[r2SCAN] BaLa2MgS5 [I4/mcm], +1% uniaxial strain along [110]: average strain perpendicular to the loading direction = -0.235 %
[HSE06] Ni₂CoCuIn₈ [P422], on the lattice of Ni2AgCuIn8: density of states within about 0.4 eV of the Fermi energy = 0.418 states/eV per atom